DFT results

r2SCAN+rVV10 run on triclinic As9S7 in #1 finished: magnetic moment per atom = 0.00 μB per atom
r2SCANh run on tetragonal Sr7PtSn8O24 in #99 finished: magnetic moment per atom = 0.00 μB per atom
r²SCAN run on La5O2NS4 in C2/m finished: magnetic moment per atom = 0.00 μB per atom
r²SCAN run on monoclinic AlHfF7 in #14 finished: magnetic moment per atom = 0.00 μB per atom
r2SCAN+rVV10 run on orthorhombic TlO(OH) in #36 finished: magnetic moment per atom = 0.00 μB per atom
r²SCAN run on rhombohedral Ru4IrSi5 in #166 finished: magnetic moment per atom = 0.00 μB per atom
r2SCAN+rVV10 run on rhombohedral SbAsI6 in #146 finished: magnetic moment per atom = 0.00 μB per atom
r²SCAN run on monoclinic BaZn3Al2 in #5 finished: magnetic moment per atom = 0.00 μB per atom
r²SCAN run on orthorhombic Sc2Ni2Pd7Zn7 in #65 finished: magnetic moment per atom = 0.00 μB per atom
r²SCAN run on cubic Dy6Ni16Al7 in #225 (remark: 4f moments left out) finished: magnetic moment per atom = 0.03 μB per atom
GGA-PBEsol run on orthorhombic KTlSO4 in #62 finished: magnetic moment per atom = 0.00 μB per atom
r²SCAN run on La8Sc8SbAsSe20Br2 in P1 finished: magnetic moment per atom = 0.00 μB per atom